First-principles data

Task: estimate the r²SCAN result for BaAu2Bi2 (space group P21/m).
Answer: crystal density 10.90 g cm⁻³, average nearest-neighbor distance ⟨d_NN⟩ 2.972 Å, lattice parameter a 5.124 Å, b-axis length 4.892 Å, unit cell dimension c 11.54 Å and interaxial angle β in the conventional cell 91.64 °

Task: estimate the r²SCAN result for Cu2ZnSnS4 (space group Ama2).
Answer: crystal density 4.601 g cm⁻³, average nearest-neighbor distance ⟨d_NN⟩ 2.313 Å, lattice parameter a 7.662 Å, b-axis length 7.644 Å, unit cell dimension c 10.83 Å and ⟨d_NN⟩ (Sn site, 4-fold coordination) 2.443 Å
In experiments on Cu2ZnSnS4 (kesterite, I-4), the density is 4.547 g/cm³ (powder, X-ray density, X-ray diffraction).

Task: estimate the PBEsol result for V3WSi2C6 (space group P3m1, #156) (P3m1 order with 8% unlike pairs).
Answer: crystal density 5.752 g cm⁻³, average nearest-neighbor distance ⟨d_NN⟩ 1.915 Å, lattice parameter a 3.109 Å and unit cell dimension c 32.06 Å

Task: estimate the PBEsol result for Cr3C2 (chrome carbide) (space group P4/mbm, #127) (remark: doubtful: the cell's symmetry or starting geometry may have kept it from a lower structure).
Answer: crystal density 7.254 g cm⁻³, average nearest-neighbor distance ⟨d_NN⟩ 1.951 Å, lattice parameter a 5.201 Å, unit cell dimension c 3.047 Å and average distance from the C site to its first coordination shell 1.684 Å
In the lab, Cr3C2 (orthorhombic, Pnma) shows a density of 6.68 g/cm³ (theoretical density).